DFT results

compound & symmetry & system & functional & remark & result \\
\hline
Mn2IrBr8 & C2/m & - & r2SCAN+U+rVV10 & - & states at Fermi level with spin-orbit coupling 0.15 per eV per atom \\
Ba3SrO4 & Cmmm & interstitial Ba, in the growth that favours it most & r2SCAN with HSE06 band edges & further charges may be stable & formation energy with Fermi level at valence band top (charge +2) -2.65 eV; formation energy with Fermi level at valence band top (charge +1) 0.73 eV; formation energy with Fermi level at valence band top (charge 0) 4.13 eV \\
ZrCrIn5 & P4/mmm & - & r2SCAN+SOC & - & magnetic anisotropy constant 0.24 MJ/m³; magnetic anisotropy energy 0.24 meV per magnetic atom \\
ZnSe2O5 & Pbcn & electrons & HSE06+SOC & - & Seebeck coefficient at 300 K (doping 1e+21 per cm³) -35 μV/K \\
monoclinic Sr$_{2}$MnHfO$_{6}$ & #12 & - & r2SCAN+SOC & - & magnetic anisotropy constant 0.0010 MJ/m³; magnetic anisotropy energy 0.0008 meV per magnetic atom \\
orthorhombic Ag$_{3}$AuF$_{8}$ & #21 & recoil-free γ-ray resonance absorption by gold-197 & r²SCAN & - & quadrupole splitting (Au) -3.17 mm/s; field gradient Vzz (Au) -29.8 ×10²¹ V/m²; field gradient's asymmetry (Au) 0.08 \\
I4$_{1}$md TaAs(001) on Pm$\bar{3}$m MgPd(110) & - & - & r2SCAN+rVV10 & the work of separation and contact potential missed their lab checks & work of separation 1.41 J/m²; contact potential 0.12 eV \\
monoclinic ScVO$_{2}$(SeO$_{3}$)$_{2}$ & #14 & Cr replacing Sc ($\mathrm{Cr_{Sc}}$) & r2SCAN with HSE06 band edges & - & transition level below conduction band (0/-1) 0.72 eV \\
tetragonal Hf$_{2}$TiAuC & #123 & recoil-free γ-ray resonance absorption by gold-197 & r²SCAN & - & quadrupole splitting (Au) -0.50 mm/s; field gradient Vzz (Au) -4.69 ×10²¹ V/m²; field gradient's asymmetry (Au) 0.00 \\
hexagonal YIrAs & #189 & - & r²SCAN & - & field gradient Vzz (Ir) -6.59 ×10²¹ V/m²; field gradient's asymmetry (Ir) 0.12; quadrupole coupling size (Ir) 130 MHz; highest NQR line (Ir) 65.2 MHz \\
triclinic CsAgCu$_{2}$Br$_{6}$ & #2 & - & r2SCAN+rVV10 & - & theoretical band gap 0.00 eV \\
SrAu3Ga & P63/mmc & 197Au Mössbauer spectrum & r²SCAN & - & quadrupole splitting (Au) -2.83 mm/s; field gradient Vzz (Au) -26.4 ×10²¹ V/m²; field gradient's asymmetry (Au) 0.24 \\
monoclinic FeVSe$_{2}$ & #14 & - & r²SCAN & - & mean spins with what they induce (Fe) 3.15 μB; mean spins with what they induce (V) 2.16 μB \\
Y4TiO4Se4 & C2/m & Se vacancy, site 4i at 0.12 0 0.63 & DD-RSH-CAM & further charges may be stable; By its imaginary polar vibration the perfect crystal would distort at 0 K, and these numbers are for the undistorted form & transition level below conduction band (+2/+1) 0.29 eV \\
orthorhombic SrNi$_{3}$Ir$_{2}$ & #63 & recoil-free γ-ray resonance absorption by iridium-193 & r²SCAN & - & quadrupole splitting (Ir) -1.99 mm/s; field gradient Vzz (Ir) -12.1 ×10²¹ V/m²; field gradient's asymmetry (Ir) 0.64 \\
orthorhombic BaCaHgSb$_{2}$ & #36 & - & r2SCAN+rVV10 & - & field gradient Vzz (Hg) 14.7 ×10²¹ V/m²; field gradient's asymmetry (Hg) 0.40; quadrupole coupling size (Hg) 137 MHz; highest NQR line (Hg) 70.5 MHz \\